First-principles data

Q: What does mTASK give for Sc2InAlN4 (R3m)?
A: The hole mass (harmonic mean over directions) is 0.603 m_e.